First-principles data

Ba2Ga2Al2Se5S3 (P1) by r2SCAN meta-GGA → static εr 9